Simulation summary

K3AgSe2 (R-3c) was studied in r2SCAN+rVV10, where its density-of-states mass of conduction electrons equals 0.40 m_e, its Nc at 300 K equals 6.3e+18 cm⁻³, its energy separation to the next conduction band equals 1.12 eV, its hole mass equals 5.1 m_e, its hole DOS effective mass equals 10 m_e and its effective density of states for holes at T = 300 K equals 7.9e+20 cm⁻³. Within r2SCAN, CsLiCd3O4 (Cm) is found to have a density-of-states mass of conduction electrons of 0.28 m_e, a Nc at 300 K of 3.7e+18 cm⁻³, an energy separation to the next conduction band of 3.52 eV, a hole mass of 2.8 m_e, a hole DOS effective mass of 4.0 m_e and an effective density of states for holes at T = 300 K of 2e+20 cm⁻³.